Simulation summary

crystal; symmetry; system; theory; remark; result
distorted form of the adsorbate-free c-TaN(100) surface; -; "Si atom (in H4NSi2; bonded to H and N, and to 2 N of the surface) of reacted trisilylamine (split into SiH2 (on N and Ta), 3 × H (on Ta) and H4NSi2 (on N and Ta)), surface coverage 0.65 nm⁻²"; r2SCAN on r2SCAN+rVV10 geometries; "the thin slab distorts; the surface is metastable, as it has a lower form; other products may be lower"; "net Bader charge of the silicon atom in the ground state 2.94 e; QTAIM charge of Si in the presence of the core hole, including the hole's charge 2.64 e; gain in QTAIM electron population of the adsorbate due to the core hole (exaggerates the charge transfer) 0.89"
β-trisilicon tetranitride; -; interstitial Si (Si_i), charge -2, atom: Si with 2 N at 2.21 to 2.54 Å and 4 Si at 2.37 to 2.61 Å, part of the defect; r2SCAN; -; "net Bader charge on Si in the ground state -0.62 e; Δq_Bader(Si) relative to the pristine bulk -3.70 e"
F/AlN(0001) at θ = 0.75 F per surface Al; -; "Si atom (in Cl3Si; bonded to 3 Cl, and to F of the surface) of reacted SiCl4 (split into Cl3Si (on F) and Cl (on Al)), surface coverage 1.00 nm⁻²"; r2SCAN on r2SCAN+rVV10 geometries; "the slab has an unscreened polarization field; other products may be lower"; "net Bader charge of the silicon atom in the ground state 2.99 e; QTAIM charge of Si in the presence of the core hole, including the hole's charge 2.60 e; gain in QTAIM electron population of the adsorbate due to the core hole (exaggerates the charge transfer) 0.21"
α-cristobalite SiO2(101) with 4.9 Q³ silanols/nm²; -; "Si atom (in Cl5Si2; bonded to 2 Cl and Si, and to O of the surface) of the adsorbed product of the step O-H* + Si2Cl6 → O-Si(SiCl3)Cl2* + HCl (SiCl3 = trichlorosilyl), surface coverage 0.61 nm⁻²"; r2SCAN on r2SCAN+rVV10 geometries; the product may have lower forms; "net Bader charge of the silicon atom in the ground state 2.40 e; QTAIM charge of Si in the presence of the core hole, including the hole's charge 1.71 e; gain in QTAIM electron population of the adsorbate due to the core hole (exaggerates the charge transfer) 0.21"
silicon (100) surface in the 2×1 reconstruction with one hydrogen atom bonded to each dimer atom; -; "surface Si atom (bonded to H and 2 Si, and to C of the adsorbate; 0.1 Å above the adsorbate-free surface's top heavy atom) beside reacted hexafluorobutadiene (split into C4F5 (on Si) and F (on Si)), surface coverage 0.85 nm⁻²"; r2SCAN on r2SCAN+rVV10 geometries; other products may be lower; "net Bader charge of the silicon atom in the ground state 1.21 e; QTAIM charge of Si in the presence of the core hole, including the hole's charge 0.12 e"
uncovered (111) face of copper; -; Si atom (bonded to 3 H and N) of intact adsorbed trisilylamine, surface coverage 1.14 nm⁻²; r2SCAN on r2SCAN+rVV10 geometries; -; "net Bader charge of the silicon atom in the ground state 2.71 e; QTAIM charge of Si in the presence of the core hole, including the hole's charge 1.92 e; gain in QTAIM electron population of the adsorbate due to the core hole (exaggerates the charge transfer) 0.68"
bare RuAl (110) substrate; -; Si atom (bonded to N and 3 C) of intact adsorbed SiMe3(NMe2), surface coverage 1.00 nm⁻²; r2SCAN on r2SCAN+rVV10 geometries; -; net Bader charge of the silicon atom in the ground state 2.84 e
bare, unpassivated amorphous InGaZnO4; -; Si atom (bonded to H and 3 C) of intact adsorbed SiHMe3, surface coverage 0.86 nm⁻²; r2SCAN on r2SCAN+rVV10 geometries; "one small patch, and a learned potential made the glass; at best metastable, as a reacted form is lower"; "net Bader charge of the silicon atom in the ground state 2.73 e; QTAIM charge of Si in the presence of the core hole, including the hole's charge 1.76 e; gain in QTAIM electron population of the adsorbate due to the core hole (exaggerates the charge transfer) 0.16"
4H-SiC; P63mc; P on C's site next to interstitial C, 4H polytype, charge -1, on the C site with 4 Si at 1.88 to 1.90 Å, atom: Si with 3 C at 1.79 to 1.87 Å and 1 P at 2.16 Å, 2.2 Å from the defect; r2SCAN; -; "net Bader charge on Si in the ground state 2.68 e; Δq_Bader(Si) relative to the pristine bulk -0.05 e"
clean (010)-oriented NiSi surface (Pnma convention, b shorter than a and c); -; "surface Si atom (bonded to 4 Ni and Si, and to Cl and Zr of the adsorbate; level with the adsorbate-free surface's top heavy atom) beside intact adsorbed ZrCl4, surface coverage 0.89 nm⁻²"; r2SCAN on r2SCAN+rVV10 geometries; "the thin slab distorts; the surface is metastable, as it has a lower form; a bond of the surface opens"; "net Bader charge of the silicon atom in the ground state 0.64 e; QTAIM charge of Si in the presence of the core hole, including the hole's charge -0.16 e"
uncovered (111) face of iridium; -; "Si atom (in C2H6Si; bonded to 2 C, and to 2 Ir of the surface) of the adsorbed product of the step SiMe3* → SiMe2* + Me* (earlier: SiMe3(NMe2) dissociates at its bond to NMe2), surface coverage 0.98 nm⁻²"; r2SCAN on r2SCAN+rVV10 geometries; the product may have lower forms; "net Bader charge of the silicon atom in the ground state 2.23 e; QTAIM charge of Si in the presence of the core hole, including the hole's charge 0.98 e; gain in QTAIM electron population of the adsorbate due to the core hole (exaggerates the charge transfer) 1.64"
sinoite (disilicon dinitride oxide); -; N antisite on the O site (NO), charge -1, atom: Si with 4 N at 1.62 to 1.77 Å, 1.6 Å from the defect; r2SCAN; -; "net Bader charge on Si in the ground state 3.08 e; Δq_Bader(Si) relative to the pristine bulk -0.05 e"
Si0.5Ge0.5(100)-(2×1), with one H on each dimer atom; -; "surface Si atom (bonded to H, Si and Ge, and to Cl of the adsorbate; level with the adsorbate-free surface's top heavy atom) beside reacted Cl2 (split into Cl (on Ge) and Cl (on Si)), coverage 0.82 per nm²"; r2SCAN on r2SCAN+rVV10 geometries; "one random arrangement of the alloy; other products may be lower"; "net Bader charge of the silicon atom in the ground state 1.36 e; QTAIM charge of Si in the presence of the core hole, including the hole's charge 0.44 e"
bare CoSi2(111), ending in a Si-Co-Si trilayer; -; "surface Si atom (bonded to 3 Co and Si, and to Cl and W of the adsorbate; 0.1 Å above the adsorbate-free surface's top heavy atom) beside reacted WCl5 (split into Cl2W (on Co and Si), 2 × Cl (on Si) and Cl (on Co and Si)), coverage 0.91 per nm²"; r2SCAN on r2SCAN+rVV10 geometries; other products may be lower; "net Bader charge of the silicon atom in the ground state 0.79 e; QTAIM charge of Si in the presence of the core hole, including the hole's charge -0.11 e"
clean C54-TiSi2(001); -; Si atom (bonded to 4 F, and to Si of the surface) of intact adsorbed SiF4, surface coverage 0.64 nm⁻²; r2SCAN on r2SCAN+rVV10 geometries; "the thin slab distorts; the surface is metastable, as it has a lower form; a bond of the surface opens"; "net Bader charge of the silicon atom in the ground state 2.38 e; QTAIM charge of Si in the presence of the core hole, including the hole's charge 2.16 e; gain in QTAIM electron population of the adsorbate due to the core hole (exaggerates the charge transfer) 0.92"
Ta2C (ditantalum carbide); P-3m1; Si-on-Ta substitution (SiTa); r2SCAN; -; "Si Bader charge -0.19 e; magnetic moment on the Si atom 0.0 μ_B; defect relaxation volume -3.5 Å3; nearest Si–C separation 2.44 Å; nearest Si–Ta separation 2.74 Å"
bare Ge(100) p(2×2) surface with tilted dimers; -; "Si atom (in Cl2HSi; bonded to H and 2 Cl, and to Ge of the surface) of reacted SiHCl3 (split into Cl2HSi (on Ge) and Cl (on Ge)), surface coverage 0.78 nm⁻²"; r2SCAN on r2SCAN+rVV10 geometries; other products may be lower; "net Bader charge of the silicon atom in the ground state 2.13 e; QTAIM charge of Si in the presence of the core hole, including the hole's charge 1.39 e; gain in QTAIM electron population of the adsorbate due to the core hole (exaggerates the charge transfer) 0.70"
zircon-type hafnium(IV) silicate; -; Ge-on-Hf substitution (GeHf), charge -2, atom: Si with 4 O at 1.60 to 1.64 Å, 3.0 Å from the defect; r2SCAN; -; "net Bader charge on Si in the ground state 3.22 e; Δq_Bader(Si) relative to the pristine bulk 0.01 e"
monoclinic HfO2; P21/c; Si on Hf's site next to Sn on Hf's site, charge 0, atom: Si with 4 O at 1.65 to 1.69 Å, part of the defect; r2SCAN; -; net Bader charge on Si in the ground state 3.15 e
gaseous tris(tert-butoxy)(hydroxy)silane (Si(OH)(OtBu)3); -; Si atom (bonded to 4 O), in the isolated-molecule limit; r2SCAN on r2SCAN+rVV10 geometries; -; "net Bader charge of the silicon atom in the ground state 3.20 e; QTAIM charge of Si in the presence of the core hole, including the hole's charge 3.42 e"
Mo(110)-(2×1) with 0.5 ML of O in threefold hollow sites; -; Si atom (bonded to 4 H) of intact adsorbed SiH4, surface coverage 0.89 nm⁻²; r2SCAN on r2SCAN+rVV10 geometries; at best metastable, as a reacted form is lower; "net Bader charge of the silicon atom in the ground state 2.56 e; QTAIM charge of Si in the presence of the core hole, including the hole's charge 1.42 e; gain in QTAIM electron population of the adsorbate due to the core hole (exaggerates the charge transfer) 0.55"